First-principles data

With r²SCAN, we obtain for orthorhombic strontium magnesium fluoride (SrMgF$_4$) [Cmc2$_1$, #36] a density of 3.94 g/cm³, an energy above competing phases of 18 meV/atom and a cohesive energy of 5.18 eV/atom. In experiments on SrMgF4 (Cmcm), the density is 3.9 g/cm³ (X-ray density, X-ray powder diffraction).
Calculations on orthorhombic lanthanum monogermanide (LaGe) [Pnma, #62] with r2SCAN+rVV10 yield a density of 6.59 g/cm³, an energy above competing phases of 14 meV/atom and a states at Fermi level of 0.73 per eV per atom.
With r2SCAN+rVV10, we obtain for Li2HgSnTe4 [I-42m] a density of 5.43 g/cm³, an energy above competing phases of 7 meV/atom and a cohesive energy of 2.73 eV/atom.
With r²SCAN, we obtain for trigonal Mn-Fe-Ga compound MnFe$_4$Ga [P3m1, #156] a density of 8.00 g/cm³, an energy above competing phases of 111 meV/atom, a cohesive energy of 4.11 eV/atom and a states at Fermi level of 0.50 per eV per atom.
Calculations on tetragonal ordered MgTe$_{0.5}$S$_{0.5}$ [I-42d, #122] with r2SCAN+rVV10 yield a density of 3.16 g/cm³, an energy above competing phases of 55 meV/atom and a cohesive energy of 3.61 eV/atom.
With r2SCAN+rVV10, we obtain for blue gold (AuIn$_2$) a density of 10.20 g/cm³, a cohesive energy of 3.33 eV/atom and a states at Fermi level of 0.315 per eV per atom. In experiments on it, the density is 10.3 g/cm³.
With r2SCAN+rVV10, we obtain for cubic ordered In$_{0.25}$Al$_{0.75}$As [P-43m, #215] a density of 4.31 g/cm³, an energy above competing phases of 10 meV/atom and a cohesive energy of 3.80 eV/atom.
Calculations on tetragonal Mn-Zn-Ga compound MnZn$_2$Ga [P4/mmm, #123] with r²SCAN yield a density of 7.59 g/cm³, an energy above competing phases of -2 meV/atom, a cohesive energy of 2.38 eV/atom and a states at Fermi level of 0.31 per eV per atom.